r²SCAN gives Li$_2$MgGeO$_4$ (Pmn2$_1$) a V/N of 10.7 A^3/atom.